Simulation summary

| formula | system | functional | lattice constant a [Å] | lattice constant c [Å] | mean distance from the doped site to its 11 nearest neighbours [Å] | change in volume per atom [%] |
|---|---|---|---|---|---|---|
| Mn5Si3-type Y5Si3 | platinum atom occupying a silicon lattice site (PtSi), substituted fraction x = 1/12 | DFT (r2SCAN) | 8.443 | 6.405 | 3.194 | 0.050 |